First-principles data

According to HSE06 hybrid DFT, P2O2Se (No. 139) has a ΔHf of -0.05 eV per atom.

According to r2SCAN meta-GGA, V4TiC4 (I4/m) (remark: without LO-TO splitting) has a highest optical phonon frequency at Γ of 752 1/cm.

At the rVV10 level, PNO2Cl6 (No. 12) shows a mean radius of the first coordination shell around the chlorine site of 2.193 Å.

At the PBEsol+SOC level, GdIr2Ga2 (No. 139) (-1% uniaxial strain along [001]) shows a theoretical Eg of 0.00 eV.

At the HSE06 hybrid DFT level, Cu2CdSnTe4 (No. 121) (+0.75% uniaxial strain along [100]) shows a theoretical Eg of 0.72 eV.

According to HSE06 hybrid DFT, Sr2GaAuN (No. 123) has a density of electronic states g(E) within roughly 0.2 eV on either side of the Fermi level of 0.404 states/eV per atom.

According to WC, KAgZnSeS (No. 2) has a V/N of 24.6 A^3/atom.

According to PBEsol+SOC, Pt2CuSi (No. 123) (on the lattice of Rh2CuSi) has a density of electronic states g(E) within roughly 0.2 eV on either side of the Fermi level of 0.404 states/eV per atom and a mean Fermi velocity ⟨vF⟩ of 5.551 10⁵ m/s.